transition-state theory on RPBE//r2SCAN+rVV10 run on α-cristobalite SiO2(101) with 4.9 single Si-OH groups per nm², etch step (*O)2SiF2 + H(g) → (*O)SiHF2 + *O• (H• breaking the Si-O back bond, from the Si side; once the site has reacted with 1 HF), A = 1.63 nm² per surface cell (remark: r2SCAN+rVV10 missed its lab check on barriers; semilocal DFT tends to lower or remove radicals' barriers) finished: common logarithm of the reaction frequency per free site in s⁻¹ at 25 °C, gas supplied at 1 Torr = -29.3, common logarithm of the reaction frequency per free site in s⁻¹ at 250 °C, gas supplied at 1 Torr = -14.5, common logarithm of the reaction frequency per free site in s⁻¹ at 600 °C, gas supplied at 1 Torr = -6.6